Computed values

Crystal, Symmetry, Case, Theory, Remark, E_form [eV]
Al2CTe, "R3m, rhombohedral", "neutral oxygen interstitial, 64-atom cell, from the pure elements", PBE, doubtful: it includes the strain energy of another functional's geometry, -2.39
GaAl4As5, "I-4, tetragonal", "neutral gallium-on-aluminum antisite defect, 30-atom cell, from the pure elements", PBEsol, -, 0.25
HfZr3O8, "Pmm2, orthorhombic", "neutral oxygen vacancy (site 5 of 6), 24-atom cell, from the pure elements", PBEsol, doubtful: it includes the strain energy of another functional's geometry, 6.16
ZrTiSi2, Pmc21, "neutral Zr vacancy, 32-atom cell, from the pure elements", PBE, doubtful: it includes the strain energy of another functional's geometry, 3.44